DFT results

Task: estimate the HSE06 result for potassium incorporated on the strontium sublattice (KSr) in SrCa2Ga2 (P4/mbm) (1 out of 6) (remark: doubtful).
Answer: mean density of states in a window of roughly ±0.4 eV centred on EF 0.485 states/eV per atom